Calculated properties

| Compound | Case | Theory | Remark | Result |
|---|---|---|---|---|
| Ta(NH2) on N-terminated ε-TaN(10-11) | - | rev-vdW-DF2 | this method missed its lab check | formation energy referenced to solid Ta and gas-phase NH3 and H2 -0.56 eV |
| Ir(111) with adsorbed cyclo-C(CHC)CCCHCH | - | RPBE//rev-vdW-DF2 | the same calculation in rev-vdW-DF2 missed its lab check | formation energy relative to CH4(g) and H2(g) 10.19 eV |
| adsorbed SiH3 on Si-terminated CoSi2(111) | - | rev-vdW-DF2 | this method missed its lab check | formation energy relative to SiH4(g) and H2(g) -0.88 eV |
| CH3CC on the Al/Rh-terminated (110) surface of RhAl | - | r2SCAN+rVV10//rev-vdW-DF2 | the same calculation in rev-vdW-DF2 missed its lab check | formation energy relative to CH4(g) and H2(g) 3.76 eV |
| adsorbed BN(C(CH3)(NCH3))(CH3) on the (0001) surface of cobalt | - | r2SCAN+rVV10//rev-vdW-DF2 | the same calculation in rev-vdW-DF2 missed its lab check | formation energy (gas-phase reference states: BH3, NH3, CH4, H2) 2.13 eV |
| Hf(NH)I3 adsorbed on Hf/N-terminated HfN(100) | - | RPBE//rev-vdW-DF2 | the same calculation in rev-vdW-DF2 missed its lab check; the program warned about an electronic state | reaction energy to form it from solid hafnium and gaseous HI, NH3 and H2 -7.13 eV |
| interstitial molecular N2 in amorphous InGaZnO4 | adjacent to a void, where the charge 0 state is an N2 molecule with no metal bound to either N, Fermi energy at the conduction band edge, relative to gaseous N2 | HSE06 (relaxed in HSE06) | a learned potential made the glass; not checked against measurements; without dispersion; one site in one model | E^f (q = 0) 1.43 eV |
| H atom adsorbed on Mo(110) at a C6H6 precoverage of 2.3 nm⁻² | in-plane cell area 1.75 nm² | rev-vdW-DF2 | this method missed its lab check on clean surfaces | ΔE_form, H2(g) reference -0.68 eV |